RhCu$_{2}$ in Fd$\bar{3}$m, No. 227 by LDA (remark: doubtful: the run may have ended in a false, metastable or unconverged electronic or spin state) => total magnetic moment per atom 0.00 μ_B/atom
Mn$_{2}$As in P4/nmm, No. 129, under uniaxial strain of +3% in the [100] direction by mTASK => total magnetic moment per atom 2.85 μ_B/atom
HfV3S3Se5 in P3m1 by r²SCAN+D3(BJ) => total magnetic moment per atom 0.26 μ_B/atom
1T-MnSe$_{2}$ in P$\bar{3}$m1, No. 164, +2.25% (0001) biaxial strain, out-of-plane dimension fixed by optB86b-vdW => total magnetic moment per atom 0.95 μ_B/atom; vs experiment: MnSe2 (P-3m1): saturation moment per atom 1.3 μB (monolayer, film, approximate, MBE-grown on GaSe-seeded GaAs)
V3O4 in I4/mmm by rVV10 (remark: doubtful) => total magnetic moment per atom 0.21 μ_B/atom
Cd$_{2}$MnS$_{3}$ in P6$_{3}$mc, No. 186, under biaxial strain of +3% in the (11$\bar{2}$0) plane by HSE06 (remark: not the ground state) => total magnetic moment per atom 0.83 μ_B/atom
Mn$_{2}$Ge in P6$_{3}$/mmc, No. 194 by LDA => total magnetic moment per atom 1.19 μ_B/atom
YCo$_{2}$Si$_{2}$ in I4/mmm, No. 139, fixed YAu$_{2}$Si$_{2}$ cell by r2SCAN => total magnetic moment per atom 0.33 μ_B/atom
MgScMn2Al in I-4m2 by r2SCAN => total magnetic moment per atom 0.83 μ_B/atom
CoIn$_{2}$Cu in P4/mmm, No. 123 by optPBE-vdW (remark: not the ground state) => total magnetic moment per atom 0.17 μ_B/atom
VTiS3Se in P3m1 by rVV10+SOC => total magnetic moment per atom 0.15 μ_B/atom
Cu$_{2}$MnI$_{4}$ in I$\bar{4}$2m, No. 121 by TASK => total magnetic moment per atom 0.00 μ_B/atom